crystal & case & method & remark & result \\
\hline
the Mo adatom on bcc Mo(110) & in a larger cell of 126 sites, ideal cut & DFT (r2SCAN) & not checked against measurements & formation energy relative to the bulk 1.15 eV \\
IrO(acac)* on Ir(211) & acac: acetylacetonate & rev-vdW-DF2 & this method missed its lab check & ΔE$_{form}$ (ref. Ir(s), CH$_{4}$(g), H$_{2}$O(g), H$_{2}$(g)) 4.05 eV \\
Ti(cyclo[CCHCHCHCHCH]) adsorbed on N/Ti-terminated TiN(100) & - & RPBE//rev-vdW-DF2 & the same calculation in rev-vdW-DF2 missed its lab check & formation energy E$_{f}$ with respect to solid titanium and gaseous CH$_{4}$ and H$_{2}$ 8.72 eV \\
O vacancy near the interface in HfO$_{2}$/SiO$_{2}$/Si(110) & 2.9 Å into the amorphous HfO2 from interface 2, the first interface of SiO2 with HfO2, at a site bonded to 4 Hf, Fermi level at the VBM of Si, against O2 molecules & DFT (r2SCAN) & one site in one model; the defect moves or rebonds away from this site; a lower structure may be missing; not checked against measurements & defect formation energy in charge state +2 3.17 eV \\
oxygen interstitial defect in amorphous In-Ga-Zn oxide of metal composition In:Ga:Zn = 1:4:1 & at a site where it rests at charge 0 as a peroxide ion, with O bonded to Ga at 1.84 Å, Zn at 2.04 Å, and O bonded to In at 2.22 Å, Ga at 2.28 Å, Fermi level at the conduction band minimum, against ½O2 & DFT (r2SCAN) & a learned potential made the glass; not checked against measurements, and a related check on crystals missed; one site in one model; includes a lasting rearrangement of the glass & formation energy in charge state 0 0.92 eV; formation energy in charge state -2 -1.88 eV \\
(N$_{2}$)_i in amorphous In–Ga–Zn–O (In:Ga:Zn = 2:3:1) & averaged over sites adjacent to voids, E$_{F}$ at the CBM, relative to N$_{2}$ gas & HISS & a learned potential made the glass; not checked against measurements; without dispersion & formation energy in charge state 0 1.24 eV \\
near-interface O vacancy at Al$_{2}$O$_{3}$ on cation-terminated In$_{0.5}$Ga$_{0.5}$As(001) & 3.3 Å into the amorphous Al2O3 from interface 2, the lower cation-terminated (001) face of In0.5Ga0.5As against Al2O3, at a site bonded to 3 Al, Fermi level at the VBM of In0.5Ga0.5As, against O2 molecules & HISS & one site in one model; a nearby site is lower; a lower state of another sort isn't counted; a lower structure may be missing; not checked against measurements & defect formation energy in charge state +2 4.34 eV \\
a-Ga$_{2}$O$_{3}$ with interstitial O & site relaxing to a peroxide at q = 0, d(O–Ga) = 1.88, 2.15 Å on the first O and 1.98, 2.08 Å on the second, E$_{F}$ = E$_{CBM}$, μ_O = ½E(O$_{2}$) & hybrid DFT (HSE06) & a learned potential made the glass; not checked against measurements, and a related check on crystals missed; one site in one model & formation energy in charge state 0 0.98 eV; formation energy in charge state -2 -2.54 eV \\
oxygen vacancy (V_O) close to the interface between amorphous HfO$_{2}$ and amorphous InGaZn$_{4}$O$_{7}$ & a-HfO$_{2}$ side, 1.0 Å from interface 1, local coordination 2 Hf + 1 Zn, Fermi level at the valence band maximum of a-InGaZn$_{4}$O$_{7}$, O$_{2}$ molecule reference & hybrid DFT (HSE06) & one site in one model; a charge may be bound only by the small cell; not checked against measurements & defect formation energy in charge state +1 2.63 eV \\
cyclo[C(CH$_{2}$CH$_{3}$)(SiI)CHCHCHCH] on Ru/Si-terminated RuSi(110) in the CsCl structure type & - & RPBE//rev-vdW-DF2 & the same calculation in rev-vdW-DF2 missed its lab check & formation energy relative to CH$_{4}$(g), SiH$_{4}$(g), HI(g) and H$_{2}$(g) 7.41 eV \\
N_O defect in a-In-Ga-Zn-O with a cation ratio of In:Ga:Zn = 5:1:3 & O site coordinated by one Ga (1.92 Å), one Zn (2.14 Å) and two In (2.26, 2.28 Å) in the pristine host, Fermi level at CBM, relative to ½N$_{2}$ and ½O$_{2}$ & DFT (r2SCAN) & a learned potential made the glass; not checked against measurements, and a related check on crystals missed; one site in one model & formation energy in charge state +1 5.08 eV; formation energy in charge state -1 3.88 eV \\
SiH–ScSi(010) adsorption system (scandium/silicon surface termination, Miller indices in the c < a < b setting) & - & rev-vdW-DF2 & this method missed its lab check; the program warned about an electronic state & ΔE$_{form}$ (ref. SiH$_{4}$(g) and H$_{2}$(g)) -0.84 eV \\
Cl interstitial in amorphous Ga-Zn-O (Ga:Zn = 2:1) & at a site where it rests at charge -1 as a chloride ion, with Cl bonded to Zn at 2.22 Å, Fermi level at the conduction band minimum, against ½Cl2 & DD-PBE0 & a learned potential made the glass; not checked against measurements; one site in one model & formation energy in charge state -1 -1.90 eV \\
atomic hydrogen bound to Ru(0001) in the presence of 1.9 preadsorbed acac ligands per nm² & 1.59 nm² cell, acac: acetylacetonate & rev-vdW-DF2 & this method missed its lab check on clean surfaces & ΔE$_{f}$ (vs. H$_{2}$(g)) -0.58 eV \\
H interstitial in amorphous In-Ga-O (In:Ga = 1:1) & mean over 5 sites with 2 In around the hydroxyl's O, Fermi level at the conduction band minimum, against ½H2 & hybrid DFT (HSE06) & a learned potential made the glass; not checked against measurements & formation energy in charge state +1 -0.93 eV \\
H interstitial near the Si$_{3}$N$_{4}$–Si(001) interface & 0.3 Å into the Si from interface 2, bonded to 1 N at charge +1, bonded to 1 N at charge -1, Fermi level at the VBM of Si, against H2 molecules & hybrid DFT (HSE06) & one site in one model; the H stays a proton, with its electrons on the stack's own atoms; not checked against measurements & defect formation energy in charge state 0 0.46 eV; defect formation energy in charge state -1 1.66 eV \\
O interstitial in amorphous In-Zn-O (In:Zn = 1:1) & at a site where it rests at charge 0 as a peroxide ion, with O bonded to Zn at 1.97 Å, In at 2.33 Å, In at 2.40 Å, and O bonded to In at 2.17 Å, Zn at 2.35 Å, In at 2.38 Å, Fermi level at the conduction band minimum, against ½O2 & DD-PBE0 & a learned potential made the glass; not checked against measurements, and a related check on crystals missed; a single hole may be bound too weakly; one site in one model & formation energy in charge state -1 0.44 eV \\
H(ads) on Rh(111) precovered with C5H5 at 1.3 groups/nm² & slab area 1.57 × 10⁻¹⁴ cm² per cell & r2SCAN+rVV10//rev-vdW-DF2 & the same calculation in rev-vdW-DF2 missed its lab check on clean surfaces; the slab's lower magnetic state isn't used & ΔE$_{f}$ (vs. H$_{2}$(g)) -0.64 eV \\
oxygen vacancy (V_O) close to the interface between amorphous Al$_{2}$O$_{3}$ and amorphous In$_{3}$GaZn$_{2}$O$_{8}$ & with the Fermi level at the a-In$_{3}$GaZn$_{2}$O$_{8}$ VBM and O$_{2}$ molecules as reference state, 0.6 Å into a-In$_{3}$GaZn$_{2}$O$_{8}$ from interface 2, bonds to 1 aluminum, 1 gallium and 1 indium & DFT (r2SCAN) & one site in one model; not checked against measurements & defect formation energy in charge state +1 3.70 eV; defect formation energy in charge state 0 5.12 eV \\
F_O defect in a-In-Ga-Zn-O with a cation ratio of In:Ga:Zn = 4:1:1 & O site, d(O–Ga) = 1.85, 1.87 Å and d(O–In) = 2.13 Å in the pristine structure, E$_{F}$ = E$_{CBM}$, chemical potentials from ½F$_{2}$ and ½O$_{2}$ & hybrid DFT (HSE06) & a learned potential made the glass; not checked against measurements; one site in one model; in a larger cell the conduction band may take its electrons; includes a lasting rearrangement of the glass & formation energy in charge state -1 2.58 eV \\
H adatom on Si-terminated Mo$_{5}$Si$_{3}$(110) & - & optB88-vdW//rev-vdW-DF2 & the same calculation in rev-vdW-DF2 missed its lab check & ΔE$_{f}$ (vs. H$_{2}$(g)) -0.52 eV \\
NH(ads) on NiSi$_{2}$(111) with Si termination & - & RPBE//rev-vdW-DF2 & the same calculation in rev-vdW-DF2 missed its lab check & ΔE$_{form}$ (ref. NH$_{3}$(g) and H$_{2}$(g)) 0.80 eV \\
interstitial O atom in the vicinity of the a-HfO$_{2}$/a-InGaZnO$_{4}$ interface & 0.5 Å into the amorphous HfO2 from interface 1, bonded to 1 O + 1 Zn at charge +2, bonded to 1 Hf + 1 In + 1 Zn at charge -2, Fermi level at the VBM of amorphous InGaZnO4, against O2 molecules & HISS & one site in one model; a broken-symmetry spin state; its depth differs with its charge; not checked against measurements & defect formation energy in charge state +2 -2.15 eV \\
SiF$_{2}$I on Co/Si-terminated CoSi$_{2}$(110) & - & r2SCAN+rVV10//rev-vdW-DF2 & the same calculation in rev-vdW-DF2 missed its lab check; some starts fell apart, so it may be short-lived & formation energy relative to HF(g), SiH$_{4}$(g), HI(g) and H$_{2}$(g) -4.94 eV \\
H interstitial near the SiO$_{2}$–Si(110) interface & 7.7 Å into the Si from interface 1, bonded to 2 Si at charge +1, bonded to 1 Si at charge -1, Fermi level at the VBM of Si, against H2 molecules & hybrid DFT (HSE06) & one site in one model; not checked against measurements & defect formation energy in charge state +1 0.87 eV; defect formation energy in charge state 0 1.84 eV; defect formation energy in charge state -1 2.45 eV \\
N on O's site in amorphous In-Zn oxide (In:Zn = 2:1) & at an O site originally bonded to In at 2.09 Å, In at 2.22 Å, In at 2.25 Å, Zn at 2.47 Å, Fermi level at the conduction band minimum, against ½N2 and ½O2 & DFT (r2SCAN) & a learned potential made the glass; not checked against measurements, and a related check on crystals missed; a single hole may be bound too weakly; one site in one model & formation energy in charge state 0 4.70 eV \\
F on O's site in amorphous InGaZnO4 of low density (5.53 g/cm³) & at an O site originally bonded to Ga at 1.81 Å, Ga at 1.90 Å, In at 2.14 Å, Fermi level at the conduction band minimum, against ½F2 and ½O2 & hybrid DFT (HSE06) & a learned potential made the glass; not checked against measurements; one site in one model; includes a lasting rearrangement of the glass & formation energy in charge state -1 0.50 eV \\
Ni(PF$_{3}$)$_{3}$ on Ni/Si-terminated NiSi(111) with 13.0 preadsorbed Si atoms per nm² & slab area 1.54 × 10⁻¹⁴ cm² per cell & RPBE//rev-vdW-DF2 & the same calculation in rev-vdW-DF2 missed its lab check on clean surfaces; the search may have missed a lower arrangement of the layer & ΔE$_{form}$ (ref. Ni(s), HF(g), PH$_{3}$(g), H$_{2}$(g)) -4.25 eV; weakening of adsorption relative to the clean surface (positive if weaker) 0.16 eV \\
Al(CH3)2Cp adsorbed on Al-terminated θ-CuAl2(001) & - & RPBE//rev-vdW-DF2 & the same calculation in rev-vdW-DF2 missed its lab check & formation energy (against Al(CH3)2Cp(g)) 0.44 eV; formation energy E$_{f}$ with respect to solid aluminum and gaseous CH$_{4}$ and H$_{2}$ 8.25 eV \\
CH3CHCH adsorbed on Al-terminated Al3Ta(110) & - & rev-vdW-DF2 & this method missed its lab check & ΔE$_{form}$ (ref. CH$_{4}$(g) and H$_{2}$(g)) 2.60 eV \\
Ti(CH3C(CH2)CH3)F3 adsorbed on Al-terminated γ-TiAl(110) & - & rev-vdW-DF2 & this method missed its lab check & ΔE$_{form}$ (ref. Ti(s), CH$_{4}$(g), HF(g), H$_{2}$(g)) -3.41 eV \\
an O vacancy near the interface of monoclinic HfO2(001) on amorphous SiO2 & 6.2 Å into the amorphous SiO2 from interface 1, at a site bonded to 2 Si, Fermi level at the VBM of monoclinic HfO2, against O2 molecules & hybrid DFT (HSE06) & one site in one model; not checked against measurements & defect formation energy in charge state +1 3.73 eV; defect formation energy in charge state 0 4.87 eV \\